formula & symmetry & case & theory & remark & result \\
\hline
BaSbCl & Cc & uniaxial [010] strain of +1.5%, laterally clamped & GGA-PBEsol & doubtful: a control may not isolate what it is meant to, or may not be quite as described & frequency of the lowest Γ-point optical mode (negative values denote imaginary frequencies) 19.55 cm⁻¹ \\
WMoS6 & P4mm & - & GGA-PBEsol & - & formation energy -0.1 eV/atom \\
Ti5C2N3 & R-3m & - & r²SCAN & - & cell volume per atom 10 Å3/atom \\
CdMnSeTe & R3m & FM state & GGA-PBE & - & cell volume per atom 30 Å3/atom \\
GeSiO$_{4}$ & Pc & ε_[010] = +1.5%, uniaxial & GGA-PBEsol & - & hole effective mass m$_{h}$* harmonically averaged over directions 2.606 m₀; elastic strain energy 0.358 meV per atom; uniaxial stress (+ tensile, − compressive) 0.606 GPa \\
MoS$_{2}$ (molybdenum disulfide) & - & two-dimensional (2D) nanosheet & GGA-PBEsol & - & mean nearest-neighbour distance 2.397 angstrom; vertical height h between the lowest and highest atoms 3.451 angstrom; cell parameter a 3.132 angstrom; cell length b 5.655 angstrom; average Mo-site bond length (8 nearest neighbors) 2.502 angstrom \\
Sn$_{2}$PtSe$_{6}$ (tin platinum selenide) & P$\bar{3}$m1 & ε_[11$\bar{2}$0] = -2.4%, uniaxial & PBE+D3(BJ) & - & cell volume per atom 23 Å3/atom \\
Ni-Cu-Al compound Ni$_{2}$Cu$_{3}$Al$_{3}$ & C2/m & at the lattice parameters of Ag$_{2}$Cu$_{3}$Al$_{3}$ & r²SCAN & - & mean nearest-neighbour distance 2.518 angstrom; average Ni-site bond length (14 nearest neighbors) 2.830 angstrom \\